DFT results

formula  space group  case  theory  remark  electron affinity [eV]  expt.
CaMnCl4  -  nanosheet  PBEsol  -  4.31  -
CsCuSe  Cmcm  (100) surface, 8.2 Å film  HISS+SOC  -  2.25  -
FeSeO  P21/c  (010) surface, 5.2 Å film  r2SCAN  doubtful  5.28  -
CsLiMgS2  I-4m2  (100) surface, 6.2 Å film  HSE06  -  2.47  -
Cs3TaO4  I-42m  (100) surface, 9.2 Å film  r2SCAN+D3(BJ)-ATM  -  1.65  -
RbAgF2  R-3m  (10-10) surface, 5.9 Å film  HSE03  -  2.96  -
NaCoF3  Pnma  (001) surface, 10.7 Å film  HISS  not the ground state  1.82  -
cubic lithium iodide  -  (110) surface, 10.5 Å film  LDA  -  2.51  LiI (Fm-3m): electron affinity 1.4 eV
ordered In0.25Ga0.75Te0.25Se0.75  Cm  nanosheet, 2 layers  r2SCAN+D4  doubtful  4.21  -
BaAg2SiSe2Te2  C2  (100) surface, 3.7 Å film  PBEsol  -  3.53  -
ordered Cs0.2Rb0.8I  R-3m  (11-20) surface, 10.4 Å film  HSE06  -  1.55  -
CaAuSb  P63mc  (11-20) surface, 7.0 Å film  TASK  -  3.00  -
silver(I) nitrate (AgNO3)  P21212  (001) surface, 10.2 Å film  HSEsol  -  3.74  -
MgCd2S2Te  P3m1  (11-20) surface, 6.4 Å film  PBEsol  -  3.77  -
HfS2Cl2  -  I at the Cl position in a sheet, 1 in 12  LDA  doubtful  4.44  -
LiCrBr4  P2/m  sheet, 3 layers  r2SCAN+rVV10  -  5.36  -